La₂C₂I in P3₁21 | r²SCAN | theoretical energy gap 0.00 eV
Cu₂BaSb₂ in I4/mmm | r²SCAN | density ρ 6.96 g/cm³ | energy relative to competing phases 36 meV atom⁻¹ | cohesive energy per atom 3.50 eV atom⁻¹ | total DOS at the Fermi energy 0.35 per eV per atom